Computed values

## (010)-oriented Pd2B surface [Pnnm], 7.6-Å-thick slab
DFT (r2SCAN) results
work function: 4.51 eV

## Co3AuSn2, (10-10) film, about 11 Å thick (on the ordered crystal's own axes)
hybrid DFT (HSE06) results
remark: doubtful
work function: 4.30 eV

## MnFe4 [Fmmm], (001) surface, 9.9 Å film
DFT (r2SCAN) results
work function: 4.82 eV

## Mg3La2Zn3 [R3m], (11-20) surface, 10.0 Å film
SG4 results
work function: 3.31 eV

## ScNiSn, (100)-oriented film, approximately 10 Å thick, with In on the outermost Sn sites
DFT (PBEsol) results
work function: 4.23 eV

## (110)-oriented La3Au2As4 surface [C2/m], 7.9-Å-thick slab
r²SCAN+rVV10 results
work function: 3.95 eV

## Mg2ZrRh [I4/mmm], (100) surface, 8.6 Å film
HISS results
work function: 3.69 eV

## (010)-oriented IrRh2In3 surface [Cmmm], 19.7-Å-thick slab
GAM results
work function: 4.43 eV

## (11-20)-oriented PtAuAg2 surface [P-6m2], 5.6-Å-thick slab
MS-PBEl results
work function: 4.44 eV

## (100)-oriented SrPt2Zn4 surface [P42/mnm], 11.5-Å-thick slab
hybrid DFT (HSE06) results
work function: 3.89 eV

## (110)-oriented ScPdAuZn surface [F-43m], 13.5-Å-thick slab
DFT (r2SCAN) results
work function: 4.06 eV

## (11-20)-oriented AuPd2InSn2 surface [P-3m1], 6.8-Å-thick slab
DFT (PBEsol) results
work function: 4.47 eV

## (001)-oriented SrPtIn surface [P213], 14.0-Å-thick slab
r²SCAN+SOC results
work function: 3.59 eV

## (11-20)-oriented Hf2AsP surface [R3m], 9.1-Å-thick slab
DFT (PBEsol) results
work function: 4.09 eV

## Cu2STe [P4mm], two-dimensional structure, 3 layers thick
r²SCAN+D3(BJ) results
remark: doubtful
work function: 6.30 eV

## CaRuGa2 [R-3m], (11-20) surface, 10.5 Å film
TM results
work function: 3.94 eV

## (10-10)-oriented MgScNi surface [P-62m], 18.2-Å-thick slab
r²SCAN+rVV10 results
work function: 3.37 eV

## (11-20)-oriented Hf2CSi surface [P63/mmc], 6.5-Å-thick slab
hybrid DFT (HSE06) results
work function: 3.26 eV

## CrP2, (100)-oriented film, approximately 7 Å thick
DFT-LDA results
work function: 4.88 eV

## (10-10)-oriented Au2Cu3In surface [P-62m], 4.2-Å-thick slab
DFT (PBEsol) results
work function: 4.77 eV

## HfWN [P3m1], (11-20) surface, 4.7 Å film
DFT (r2SCAN) results
work function: 3.07 eV

## (100)-oriented LaIrGeN surface [P4/nmm], 10.1-Å-thick slab
hybrid DFT (HSE06) results
work function: 3.23 eV

## (001)-oriented Ta2WO6 surface [P42/mnm], 12.7-Å-thick slab
DFT (PBEsol) results
work function: 3.56 eV

## (110)-oriented YScAgCu surface [F-43m], 9.7-Å-thick slab
DFT-LDA results
work function: 2.86 eV